First-principles data

We ran r2SCAN+rVV10 on non-crystalline Se₀.₅₃Ge₀.₂₉Sb₀.₁₈ (remark: a learned potential made the glass; this method failed its lab check; its conductivities tend to be low) and found that its Allen-Feldman thermal conductivity at 300 K is 0.163 W/(m K) and its thermal diffusivity at 300 K is 0.119 mm²/s. When amorphous Zn70Sn30 oxide is calculated with r2SCAN+rVV10 (remark: a learned potential made the glass; this method failed its lab check; its conductivities tend to be low), the Allen-Feldman thermal conductivity at 300 K is 0.807 W/(m K) and the thermal diffusivity at 300 K is 0.301 mm²/s. When non-crystalline AlYOx (Al:Y = 85:15) is calculated with r2SCAN+rVV10 (remark: a learned potential made the glass; this method failed its lab check; its conductivities tend to be low), the Allen-Feldman thermal conductivity at 300 K is 1.29 W/(m K) and the thermal diffusivity at 300 K is 0.530 mm²/s. We ran r2SCAN+rVV10 on non-crystalline Te₀.₇₆Sb₀.₁₄Sn₀.₁ (remark: a learned potential made the glass; this method failed its lab check; its conductivities tend to be low) and found that its Allen-Feldman thermal conductivity at 300 K is 0.159 W/(m K) and its thermal diffusivity at 300 K is 0.138 mm²/s.